First-principles data

Nb-Pd compound Nb$_{2}$Pd (Fmmm, #69) | r2SCAN | shear modulus 66.7 GPa | Young's modulus 180 GPa | Poisson ratio 0.35 | density 9.64 g/cm³ | hydrostatic bulk modulus 193 GPa | universal anisotropy index 1.3